Task: estimate the LAK result for La2Ni5B4 (C2/m) (r²SCAN geometry, b < c < a setting).
Answer: ⟨vF⟩ 3.12 ×10⁵ m/s

Task: estimate the r2SCAN+rVV10 result for CF3COOH adsorbed on bare Ru(0001) (coverage 0.99 per nm², intact).
Answer: shortest O(adsorbate)-Ru(surface) bond length 2.06 angstrom, shortest C(adsorbate)-Ru(surface) bond length 2.12 angstrom, largest change in carbon-oxygen bond length on adsorption 0.153 angstrom, largest change in carbon-fluorine bond length on adsorption 0.016 angstrom and largest change in d(C–C) from the free to the adsorbed molecule -0.013 angstrom

Q: What does PBEsol give for Ti at a substitutional site in fcc platinum (remark: this method missed its lab check)?
A: The hydrostatic strain-induced shift in formation energy at ΔV/V = -1.5% is -24 meV, the hydrostatic strain-induced shift in formation energy at ΔV/V = +1.5% is 20 meV, the change in defect formation energy at -2% biaxial strain in the (111) plane is 17 meV, the change in defect formation energy at +2% biaxial strain in the (111) plane is 67 meV, the ΔEf at -1% strain under uniaxial stress along [100] is -2 meV and the ΔEf at +1% strain under uniaxial stress along [100] is 3 meV.

Task: estimate the PBEsol ΔSCF on r2SCAN+rVV10 geometries result for a surface Mo atom (bonded to H, O and 10 Mo; 1.1 Å below the adsorbate-free surface's top heavy atom) beside the adsorbed product of the step H2O → OH* + H* (H2O dissociates at a bond to H) on Mo(110) with half a monolayer of O adsorbed at three-fold hollows in a (2×1) pattern (θ = 0.89 nm⁻²) (remark: the product may have lower forms).
Answer: binding energy Eb of the molybdenum 3d5/2 level with respect to the Fermi energy after calibration to one experimental line 228.06 eV and ΔBE(Mo 3d5/2) vs. the substrate peak 0.17 eV

Q: What does RPBE//rev-vdW-DF2 give for the dissociation of adsorbed NiHCl into adsorbed NiCl and H on Ni(111)?
A: The activation barrier relative to the adsorbed reactant is 0.24 eV.

Q: What does r2SCAN+rVV10 give for the etch step (*O)4Si + H2O(g) → (*O)3Si(OH) + *OH (H2O breaking the Si-O back bond) on bare α-quartz SiO2(0001), closed by siloxane bridges (1.44 nm² surface cell) (remark: one edge is a state of the slab's back)?
A: The E_HOMO (slab, before reaction, vs. vacuum) is -8.78 eV and the vacuum-referenced lowest unoccupied eigenvalue of the slab prior to the step is -2.26 eV.

Q: What does r2SCAN-D4//ωB97X-D3(BJ) give for the formation of MoH(OH)Cl4 from MoCl4 and H2O by gas-phase oxidative addition (remark: the same calculation in ωB97M-V missed its lab check on activation energies)?
A: The activation enthalpy at 298 K relative to the separated reactants on the singlet surface is 170.0 kJ/mol.

Q: What does HSE06 ΔSCF on r2SCAN+rVV10 geometries give for a C atom (bonded to 2 H, C and Ga; one of 2 alike) of intact adsorbed GaEt3 on hydroxyl-covered monoclinic HfO2(-111) with OH densities of 2.3 nm⁻² (terminal) and 2.3 nm⁻² (bridging) (θ = 0.76 nm⁻²) (remark: not checked against measurements)?
A: The core-level C 1s binding-energy shift (relative to C bonded to 2 H, C and Ga in gaseous GaEt3) is -1.21 eV.

Q: What does r2SCAN give for the 180° domain wall on (110) in tetragonal PbTiO3 (held at its room-temperature lattice) (remark: the same calculation in r2SCAN+rVV10 missed its lab check)?
A: The 2ξ from tanh fit of the wall profile is 2.8 angstrom.

Task: estimate the transition-state theory on RPBE//r2SCAN+rVV10 result for the etch step *W + *OH + HCl(g) → *W-Cl + H2O(g) (HCl turning OH into H2O; once the site has reacted with 1 HCl) on W(110), with half a layer of O in threefold hollows (2×1) (1.13 nm² cell) (remark: not checked against measurements; a lower path may exist).
Answer: lg(r/s⁻¹) per free surface site at 25 °C, starting from the gas at a pressure of 1 Torr -2.5, lg(r/s⁻¹) per free surface site at 250 °C, starting from the gas at a pressure of 1 Torr -0.3 and lg(r/s⁻¹) per free surface site at 600 °C, starting from the gas at a pressure of 1 Torr 1.0

Task: estimate the r2SCAN-D4//ωB97X-D3(BJ) result for the gas-phase dissociative ionization e⁻ + Ru(CO)2(PMe3) → Ru(CO)(PMe3)⁺ + CO + 2 e⁻ (remark: not checked against measurements).
Answer: thermochemical reaction threshold ΔE(0 K) 8.00 eV

Q: What does CCSD(T)//ωB97X-D3(BJ) give for the gas-phase dissociative ionization e⁻ + EtC≡CEt → CH3CH2CCCH2 + CH3⁺ + 2 e⁻ (parent molecule: 3-hexyne)?
A: The thermochemical reaction threshold ΔE(0 K) is 13.10 eV.

Task: estimate the RPBE on r2SCAN geometries result for Mn on Ta's site in Ta2N (P-31m) (remark: not checked against measurements).
Answer: solution energy of Mn relative to bulk Mn and bulk Ta 1.36 eV

Task: estimate the scalar-relativistic ωB97M-V result for an isolated neutral B–Al atom pair (different orbitals for different spins, lowest state found) (remark: unlike r2SCAN's).
Answer: N↑ − N↓ at 0.7 Å separation 0.00, N↑ − N↓ at 0.8 Å separation 0.00, N↑ − N↓ at 0.9 Å separation 0.00 and N↑ − N↓ at 1 Å separation 0.00

Task: estimate the rev-vdW-DF2//r2SCAN+rVV10 result for the reaction PH2* → PH* + H* (decomposition of an adsorbed fragment; the group's H moves to a surface Si atom that is two bonds from its site, and its P atom bonds to a surface Si atom that is two bonds from its site) at the two atoms of one dimer (Si-PH2 and Si-H) on otherwise clean Si(001)-2×1, strained by +3.0% in its plane (2.51 nm² cell) (remark: r2SCAN+rVV10 missed its lab check on barriers; a bare dimer is flat rather than buckled in some state; a spin crossing wasn't calculated; a structure isn't fully relaxed; its electronic state is in doubt; on this stretched face a flat dimer may be lower).
Answer: activation energy for the back reaction 1.22 eV

Q: What does r2SCAN-D4/SMD//B3LYP-D4 with no outer waters give for the aqueous equilibrium [TeOF4(OH)]⁻ + HF ⇌ [TeOF5]⁻ + H2O (remark: not checked against measurements, and ωB97M-V/SMD's mean absolute error on binding constants is 8.1 log units)?
A: The log Keq at 25 °C is 1.8.

Task: estimate the PBEsol ΔSCF on r2SCAN+rVV10 geometries result for an N atom (in NH4, which has no bond to the surface; bonded to 4 H; donating 3 H bonds to O) of reacted NH3 (turned into NH4 (with H from the slab, with no bond to the surface)) on hydroxyl-covered anatase TiO2(001) with a terminal OH density of 4.7 × 10¹⁴ cm⁻² (θ = 0.78 nm⁻²) (remark: not checked against measurements; the real surface's full reconstruction is left out; other products may be lower).
Answer: ΔBE(N 1s) vs. gas-phase NH3 (reference N bonded to 3 H) 1.81 eV

Task: estimate the LDA result for the polar Pca2₁ phase of Hf0.5Zr0.5O2 with 6.25 cat.% La and compensating vacancies on 1.56% of O sites (Hf15Zr15La2O63 SQS (one configuration), (111) film, in-plane strain 0% biaxial, single domain, long axis labelled 1, polarization axis labelled 3 with its sense taken from the fluorite parent) (remark: not checked against measurements).
Answer: effective thin-film piezoelectric coefficient d33,f (substrate-clamped, along the surface normal) -2.70 pm/V

Task: estimate the r2SCAN result for a Ga atom (bonded to 4 O; to 5 O without the defect; 3.41 Å from the defect) at an O vacancy (charge 0; the missing O was bonded to 3 Ga; nearest metals Ga at 1.3 Å, Ga at 1.8 Å, Ga at 1.9 Å, Ga at 3.2 Å and Ga at 3.4 Å) in non-crystalline Ga2O3 (remark: such values missed their lab check; a learned potential made the glass; includes a lasting rearrangement of the glass; the sign means little, as η is near 1).
Answer: nuclear quadrupole coupling constant C_Q of ⁷¹Ga -20.1 MHz and asymmetry parameter η of the electric field gradient tensor 0.94

Task: estimate the scalar-relativistic r2SCAN result for an isolated pair of neutral C and Cu atoms (lowest electronic state found, positive if the Cu end is positive).
Answer: μ(R = 1.5 Å) 2.62 D

Q: What does HSE06 give for Mo replacing In in bixbyite indium(III) oxide (Ia-3) (In site, CN = 6 (O), d_avg = 2.19 Å, M = 0 μB (q = +3), 1 μB (q = +2)) (remark: the host also self-traps holes; such barriers missed their lab check, and real ones can be far lower)?
A: The classical barrier to hole trapping by the defect in charge state +2, from configuration-coordinate curves is 0.17 eV and the nonradiative hole capture barrier in the Marcus approximation, charge state +2 before capture is 0.14 eV.

Q: What does r2SCAN+rVV10 give for a single chlorine atom on a suspended graphene membrane with one six-membered ring removed and the 6 pore-rim atoms replaced by nitrogen (at the transition state for permeation)?
A: The net magnetic moment is 1.2 Bohr magnetons.

Task: estimate the PW6B95-D3(BJ)//ωB97X-D3(BJ) result for the gas-phase addition of HCl to MoO2F2 to form MoO(OH)ClF2 (remark: not checked against measurements; part of the path wasn't followed, so the barrier may be higher).
Answer: activation enthalpy at 298 K relative to the separated reactants on the singlet surface 53.3 kJ/mol

Q: What does r2SCAN give for interstitial N in Ni3Si (Pm-3m)?
A: The ΔV_rel, 216-site supercell is 11.1 Å³, the shortest defect–Ni distance is 1.79 angstrom and the Bader charge on the N point-defect atom is -1.10 e.

Task: estimate the r2SCAN result for a Si dangling bond (backed by three Si, a model of the Pb1 centre) with B in place of the Si near the interface of SiO2 on (001) silicon (z = 0.7 Å into Si, with z = 0 at interface 2) (remark: one site in one model; not checked against measurements).
Answer: passivation reaction energy (negative if exothermic) exchanging atoms with α-rhombohedral B and Si (Fermi level at mid-gap of Si) 0.50 eV

Task: estimate the r2SCAN + T-matrix and Boltzmann transport result for P replacing Sb in zinc-blende aluminum antimonide (neutral defects at 1e20 cm⁻³) (remark: this method missed its lab check).
Answer: decrease in the lattice contribution to the thermal conductivity at room temperature 51 % and increase in inverse thermal conductivity at room temperature 16 m K/kW

Task: estimate the r2SCAN+rVV10 result for zinc blende Ga0.75Sc0.25N with La on 8.33% of the cation sites (stress-free, one quasi-random Ga32Sc12La4N48 cell).
Answer: average QTAIM atomic charge of Ga 1.61 e, average QTAIM atomic charge of Sc 1.87 e, average QTAIM atomic charge of La 1.82 e and average QTAIM atomic charge of N -1.69 e

Q: What does ωB97M(2)//PBE0-D3(BJ) give for the gas-phase reaction Mo(OiPr)4 → MoH(OiPr)3 + Me2CO (remark: not checked against measurements; a ground state's spin is unsure)?
A: The ΔH(298 K) of reaction is 115.0 kJ/mol.

Task: estimate the harmonic transition-state theory on r2SCAN+rVV10//rev-vdW-DF2 result for the reaction Cu(hfac)2* → Cu(hfac)* + hfac* on Al-terminated θ-CuAl2(001) (hfac: hexafluoroacetylacetonate) (remark: the same calculation in rev-vdW-DF2 missed its lab check on barriers; it probably has a faster way to split).
Answer: lg(k_fwd/s⁻¹) at 200 °C 6.5, lg(k_fwd/s⁻¹) at 300 °C 7.5, lg(k_fwd/s⁻¹) at 400 °C 8.2 and log₁₀ of the surface reaction probability per collision from the gas phase at 300 °C 0.0

Q: What does r2SCAN give for an O atom (bonded to 3 In and 1 Zn at 1.88 to 2.33 Å) in amorphous indium-zinc oxide (5:1 In:Zn) (melt-quench model no. 1, without defects) (remark: such values missed their lab check; a learned potential made the glass)?
A: The ¹⁷O QCC (C_Q) is 3.71 MHz and the asymmetry parameter η of the electric field gradient tensor is 0.53.

Q: What does ωB97M-V//r2SCAN+rVV10 give for the etch reaction SnF4(s) + HCOOH(g) → SnF3(HCOO)(g) + HF(g) of SnF4 bulk (I4/mmm) (remark: only r2SCAN+rVV10 has a lab check's verdict)?
A: The net reaction energy per atom removed is 1.78 eV.

Q: What does ωB97M-V in PySCF give for the gas-phase reaction GeH3(nPr) → GeH4 + propene (remark: not checked against measurements)?
A: The one-step activation enthalpy at 298 K is 333.7 kJ/mol.